| crystal | symmetry | method | volume [Å³/atom] |
|---|---|---|---|
| marcasite-type CoSb2 | - | PBEsol | 19.6 |
| orthorhombic Pb2SnTiO6 | Pmm2 | r2SCAN | 13.2 |
| In3Na5O4 | I4/mmm | PBE | 17.7 |
| tetragonal MgZnCl4 | I4_1/amd | PBE | 21.1 |